DFT-r2SCAN gives TiTa2C in Cmmm an ωp,mid/ωp,max (principal values) of 0.57, a solar absorptance of a flat surface of 44 %, a daylight transmittance at a film thickness of 200 nm of 0.00 %, a Q_LSP (−ε′/ε″) at 555 nm of 0.00, a reflectance at 555 nm of 51 % and a reflectivity difference ΔR between polarisations at λ = 555 nm of 3 points.
DFT-r2SCAN predicts that cubic Au1 Hg1 Pd2 in No. 225 has an ωp,mid/ωp,max (principal values) of 1, a solar absorptance of a flat surface of 37 %, a daylight transmittance at a film thickness of 10 nm of 29 %, a Q_LSP (−ε′/ε″) at 633 nm of 0.43, a reflectance at 633 nm of 60 % and a reflectivity difference ΔR between polarisations at λ = 633 nm of 0 points.
DFT-r2SCAN predicts that HfTiN2 in R-3m has an ωp,mid/ωp,max (principal values) of 1, a solar absorptance of a flat surface of 21 %, a daylight transmittance at a film thickness of 10 nm of 62 %, a Q_LSP (−ε′/ε″) at 633 nm of 3.09, a reflectance at 633 nm of 85 % and a reflectivity difference ΔR between polarisations at λ = 633 nm of 3 points.
DFT-r2SCAN predicts that HfMnGe in P-62m has an ωp,mid/ωp,max (principal values) of 0.53, a solar absorptance of a flat surface of 48 %, a daylight transmittance at a film thickness of 10 nm of 24 %, a Q_LSP (−ε′/ε″) at 633 nm of 0.00, a reflectance at 633 nm of 50 % and a reflectivity difference ΔR between polarisations at λ = 633 nm of 3 points.